[a mean-field microkinetic model on optB88-vdW//rev-vdW-DF2 (worse than guessing on published processes)] thermal MoSi2 ALD cycle Mo(C6H6)2/purge/SiH3Cl/purge on Si-terminated hex-MoSi2(10-11), doses: 10 Pa for 2 s then 100 Pa for 10 s, with 5 s purges (remark: this model missed its lab check; the model has no sink for the precursor's carbon, so any that stays limits growth; some by-products' volatility is assumed; no growth of MoSi2; that may be false, as this functional puts deposition too far uphill; the lack of growth may be false, as a ligand can't leave in the model): net number of Mo atoms deposited per unit area per cycle at 100 °C = 0.00 atoms/nm², net number of Si atoms deposited per unit area per cycle at 100 °C = 0.00 atoms/nm²
[r²SCAN] Nb-doped cubic SrTiO3 (Pm-3m) with 3.7% of the Ti sites substituted (6.2×10²⁰ cm⁻³), periodically repeated neutral dopants, lattice constants fixed at the undoped r2SCAN values (remark: the same calculation in HSE06 missed its lab check; forms that distort the whole host were lower): change in the electron optical mass on including SOC (rigid bands of the undoped host filled with as many electrons) = 2 %
[r²SCAN] fcc-Ir bicrystal with interstitial O at the asymmetric Σ27 (1 -4 1)/(-11 -4 5) interface, 35.4° misorientation, site 1 of 123, sorted from most to least stable with an ML potential, 1.06 solute atoms nm⁻² (remark: not checked against measurements): impurity segregation energy from the most stable site in the iridium bulk (negative if the impurity is bound) = -2.78 eV
[r²SCAN] Se-doped 4H-SiC (P6₃mc, 1.56% of C sites substituted, 7.6×10²⁰ cm⁻³), ordered neutral dopants, h site next to 4 Si, undoped-host r2SCAN lattice, site symmetry Cs, no SOC (remark: not checked against measurements; another form is close in energy, and other methods may prefer it): computed mean in-gap impurity-band position ⟨EIB⟩ − E_VBM = 2.03 eV, computed E_bottom(in-gap impurity band) − EV = 1.69 eV, computed upper edge of the dopant-induced band in the gap with respect to the valence-band maximum = 2.17 eV, in-gap impurity band (IB) occupancy = 100 %, projection of the in-gap impurity band onto the Se atom = 3 %, contribution from the neighbours of Se to the impurity band in the band gap = 25 %
[LC-ωPBE-D3(BJ)/SMD//B3LYP-D4] OH⁻ attack on a Ge(SiH3)2F-SiH3 cluster representing SiGe with Ge–Si bond rupture in aqueous medium, plus 3 explicit H2O, etchant conc. 1 M, proceeding associatively (remark: this method missed its lab check; ωB97M-V's barriers for Ge and SiGe are far above those from measured etch rates): ΔG‡(25 °C, largest rise from reactants or any earlier minimum) = 122.3 kJ mol⁻¹, base-10 logarithm of the per-bond Eyring rate in s⁻¹ at 25 °C and an etchant concentration of 1 mol L⁻¹ = -8.6
[rev-vdW-DF2] (101)-oriented alpha-cristobalite SiO2 with 4.9 Q3 Si-OH surface sites per nm², band of the Hf-O stretch of OH bonded to Hf (mixed with the bend of OH bonded to Hf; the 2nd highest in wavenumber of 3 such; one mode per cell) at the reacting site before the step Hf-O-H* + ZnEt2 → Hf-O-ZnEt* + C2H6 (earlier: HfCl4 binds at O-H and loses Cl as HCl, then H2O replaces the grafted group's Cl with OH, releasing HCl (three times)), cell covering 1.6 square nanometres (remark: not checked against measurements; less sure, as it couples to atoms that were held): IR intensity per cell with the field normal to the surface = 1.1 km/mol
[RPBE] Mg impurity at the Σ9 (114)[1-10] symmetric tilt grain boundary in face-centered cubic Cu, areal solute density 1/1.08 nm⁻² (remark: only its sign in r2SCAN was checked against measurements): free-surface minus interface segregation energy per solute atom (Rice-Wang, negative = embrittling), with the most stable site on either fracture surface = -0.09 eV
[transition-state theory on rev-vdW-DF2] adsorbed Sb monomer on ML 1T-HfS2 (remark: the same calculation in r2SCAN+rVV10 missed its lab check on barriers; the prefactor is assumed, and may be tenfold off): adatom hop rate per path along the easy diffusion direction at 25 °C = 3.3e+09 s⁻¹, adatom hop rate per path along the easy diffusion direction at 100 °C = 1.9e+10 s⁻¹, adatom hop rate per path along the easy diffusion direction at 250 °C = 1.5e+11 s⁻¹, adatom hop rate per path along the easy diffusion direction at 400 °C = 4.9e+11 s⁻¹
[HSE] SiO2 on (111)-oriented Si, Si atom (bonded to 4 Si at 2.31 to 2.35 Å; 4.0 Å from the defect's centre; 4.2 Å into the Si from the interface) at a Si vacancy (charge 0; 0.9 Å into the Si from the interface) in a stack (remark: one small model of the interface): ground-state intrinsic atomic orbital charge q_IAO of Si = -0.01 e
[r²SCAN] alpha-SnO, defect pair of N at the O position and an interstitial H atom (N_O–H_i), charge 0, C1 but nearly Cs symmetry, local vibrational mode: the 3rd highest of 4, a bend or wag of H across its bond to N: change in harmonic wavenumber upon deuteration at the defect's H site = -64.3 1/cm, harmonic H/D frequency ratio with the defect's H replaced by D = 1.110, change in harmonic vibrational frequency on ¹⁵N labelling of the ¹⁴N atom of the defect = -9.2 1/cm
[HSE] sinoite (Si2N2O), defect pair of Al at the Si position and F at the O position (Al_Si–F_O), charge -1, spin 1/2, about C1 symmetry, nucleus: F with 1 Al at 1.84 Å and 1 Si at 1.93 Å, part of the defect, 1.93 Å from the atom with the most spin (remark: this charge is never the stable one; in a test radical the isotropic part was over 25% off the all-electron value): ¹⁹F isotropic hyperfine interaction A_iso = 923 MHz, anisotropic ¹⁹F hyperfine constant b (A∥ = a + 2b) = 242 MHz
[DD-PBE0] an O vacancy holding one H in amorphous In-Ga-Zn oxide (In:Ga:Zn = 1:1:4) (remark: a learned potential made the glass; not checked against measurements; some of its traps are shallow in r2SCAN, and may ionise in a larger cell; at some sites another trap is over 1 eV lower): site-to-site variation (standard deviation) of the +1/-1 level, after any energetically favourable hop at each charge = 0.21 eV
[r2SCAN on r2SCAN+rVV10 geometries] hydroxylated alpha-phase Al2O3 (0001) with 15.3 × 10¹⁴ bridging OH groups per cm², N atom (in C12H29N3Ta; bonded to 2 C and Ta; one of 2 alike) of the adsorbed product of the step O-H* + Ta(NtBu)(NEt2)3 → O-Ta(NtBu)(NEt2)2* + HNEt2, surface coverage 0.73 nm⁻² (remark: the product may have lower forms): Q_Bader of N (ground state) = -1.25 e, final-state partial charge on N from Bader analysis, including the charge of the core hole = -1.19 e, increase in the adsorbate's Bader electron population with the core hole (an overestimate of the charge transfer) = 0.17
[r²SCAN] Mo3Si (Pm-3n), Ar trapped at a vacancy of Si, Ar next to 12 Mo (remark: rough, from a coarse k-mesh): defect relaxation volume = 7.3 Å³
[optB86b-vdW on r2SCAN geometries] ZrSi2 (Cmcm), vacancy-mediated migration of Co, on Zr's site, paired with a Zr vacancy, axes c < a < b (remark: the same calculation in r2SCAN missed its lab check): extrinsic diffusion activation energy (fixed vacancy concentration) = 2.93 eV
[r²SCAN] Ga-on-Hf substitutional defect near the amorphous HfO2/amorphous InGaZnO4 heterointerface, a-HfO2 side, 0.6 Å from interface 2, site with 8 O nearest neighbors (remark: one site in one model; shallow levels aren't counted): stable charge state at the VBM of amorphous InGaZnO4 = 1 e, equilibrium charge state at EF = EC in a-InGaZnO4 = -1 e
[DD-r2SCAN] diamond cubic Si, defect pair of substitutional As and substitutional As (As_Si–As_Si), spin magnetic moments of 1 and 0 μB in charge states +1 and 0, respectively (remark: it has rearranged away from the named sites; the pair isn't bound at some charges; such values missed their lab check): Franck–Condon relaxation energy in charge state +1 after a vertical transition from charge state 0 = 0.73 eV, Franck–Condon relaxation energy in charge state 0 after a vertical transition from charge state +1 = 0.08 eV
[r2SCAN with semicore states] amorphous GaZnO_x (Ga/Zn = 1/5), O atom (bonded to 1 Ga and 3 Zn at 1.86 to 2.14 Å), pristine, quenched model 6 (remark: such values missed their lab check; a learned potential made the glass): C_Q(¹⁷O) = -1.61 MHz
[HSE] zinc-blende GaP (F-43m), P on Ga's site, charge -1, spin 1/2, about C3v symmetry, nucleus: Ga with 4 P at 2.32 to 2.38 Å, 4.66 Å from the atom with the most spin, mean of 3 alike (remark: the isotropic part lacks core polarization): principal value of A(⁶⁹Ga) closest to zero = -3.81 MHz, intermediate-magnitude principal value of the ⁶⁹Ga hyperfine tensor = -4.66 MHz, largest-magnitude principal value of the ⁶⁹Ga hyperfine tensor = -4.83 MHz
[HSE06 on r2SCAN geometries] amorphous Ga-Zn oxide (Ga:Zn = 2:1), Ga atom (bonded to 4 O; to 5 O without the defect; 2.43 Å from the defect) at an O vacancy (charge +2; the missing O was bonded to 2 Ga and 2 Zn; nearest metals Ga at 2.1 Å, Zn at 2.2 Å, Ga at 2.4 Å, Ga at 3.5 Å and Zn at 3.5 Å) (remark: such values missed their lab check; a learned potential made the glass; includes a lasting rearrangement of the glass): ⁷¹Ga C_Q = 27.2 MHz
[r2SCAN+rVV10 with HSE06 band edges] ordered Ga0.5Al0.5Sb (P-4m2), Mo at the Ga position (Mo_Ga), alloy with an ordered atomic arrangement (remark: a further charge may be stable; a charge may not be stable): lowest stable charge state = -1 e
[r²SCAN] amorphous InGaZnO4 with a low mass density of 5.53 g cm⁻³, O atom (bonded to 3 Ga; 2.68 Å from the defect) at two interstitial H from a split H2 (charge 0; as one H on metal and a hydroxyl; the metals nearest to either H are Zn at 1.7 Å, Zn at 1.7 Å, Zn at 2.3 Å, Ga at 2.4 Å and Ga at 2.6 Å) (remark: such values missed their lab check; a learned potential made the glass): C_Q(¹⁷O) = 4.33 MHz, η (EFG) = 0.63
[all-electron r2SCAN ΔSCF on r2SCAN+rVV10 geometries] gaseous carbon tetrafluoride (CF4), C atom (bonded to 4 F), isolated molecule: carbon 1s core-electron binding energy shift (ΔCEBE) from C bonded to 4 H in gaseous CH4 = 10.72 eV
[ωB97M-V/C-PCM//B3LYP-D4] the aqueous cleavage of the Si-N bond of Si(NHSiH3)2(NH2)-NH2 (a cluster model of silicon nitride) by OH⁻ with N(CH3)4⁺, 3 further explicit waters, etchant at 1 mol/L, its parts already together, associative path (remark: this method missed its lab check; the change with temperature is unreliable; ωB97M-V's Si-N barriers are far below those from measured etch rates): log10 k (Eyring, per bond, k in s⁻¹, 80 °C, 1 M preassociated etchant) = 3.6
[r2SCAN ΔSCF] amorphous GaZnO_x (Ga/Zn = 1/2), hydroxyl's O at an O vacancy holding two H (charge +2) (remark: a learned potential made the glass; some sites include a lasting rearrangement of the glass): 1σ spread of the O 1s core-level binding-energy shift over 7 sites = 0.56 eV
[LAK on r2SCAN geometries] amorphous In-Ga-Zn-O (In:Ga:Zn = 2:3:1), In atom (bonded to 6 O; 2.62 Å from the defect) at interstitial H (charge +1; as a hydroxyl; nearest metals Ga at 2.3 Å, Ga at 2.6 Å, In at 2.6 Å, In at 3.0 Å and Ga at 3.0 Å) (remark: such values missed their lab check, which had only other elements; a learned potential made the glass): indium-115 quadrupolar coupling C_Q = -331 MHz
[DD-RSH-CAM] alpha-Bi2Se3, Cu at the Bi position (Cu_Bi) (remark: a further charge may be stable; this method missed its lab check): most positive thermodynamically stable charge state = 0.00 e, lowest stable charge state = -2 e
[r²SCAN] HfSiO4 (I41/amd), interstitial Ta (remark: this charge state isn't settled): r_min(Ta–O), charge state q = +5 = 1.80 Å, r_min(Ta–O), charge state q = +4 = 1.96 Å, r_min(Ta–O), charge state q = +3 = 2.02 Å, r_min(Ta–O), charge state q = +2 = 2.10 Å, r_min(Ta–O), charge state q = +1 = 2.15 Å, r_min(Ta–O), charge state q = 0 = 2.21 Å
[RPBE at r2SCAN's lattice] C-type Y2O3, defect pair of Al at the Y position and an O vacancy (Al_Y–V_O), charge -2, C1 symmetry, local vibrational mode: the highest of 2, mainly a stretch of O-Al (remark: its lab check passed, but had no case like this; may lie within the host's longitudinal optical band): harm. freq. = 631 1/cm
[HISS] β-Si3N4 (P63/m), Al on Si's site next to Si on N's site, on the N site with 3 Si neighbours at a mean 1.73 Å, net spin 1 μB at charge +3 and 0 μB at charge +2, in a metastable form at charge +3 (remark: it has rearranged away from the named sites; one charge is never the lowest (negative U); this method missed its lab check): charge-state transition level (3+/2+) referenced to the VBM = 0.39 eV, charge-state transition level (3+/2+) under the CBM = 6.23 eV
[optB88-vdW//rev-vdW-DF2] Ni(tmeda)Cl2 adsorbed on Al-terminated Ni2Al3(10-11), tmeda: tetramethylethylenediamine (remark: the same calculation in rev-vdW-DF2 missed its lab check): chemisorption or physisorption energy (negative if bound) = -5.03 eV, ΔEf (vs. Ni(s), CH4(g), NH3(g), HCl(g), H2(g)) = -0.15 eV
[rev-vdW-DF2 on r2SCAN+rVV10 geometries] amorphous ZnSnO3 network, reaction Zn-O + NH3 → Zn-NH2 + H-O of one molecule with one Zn-O bond, for one 2.01 Å bond chosen for a low-energy transition state, attacked Zn bonded to 4 O, leaving O bonded to 2 Sn and 1 Zn at 98° and 132° to that bond (remark: barely checked against measurements; a learned potential made the glass; other bonds change too; probably about 0.2 eV too low, to judge by coupled cluster on molecules; the search is unsure in glasses with a metal; a higher saddle may lie on the way): Ea (from the molecule's lowest state next to the bond) = 0.55 eV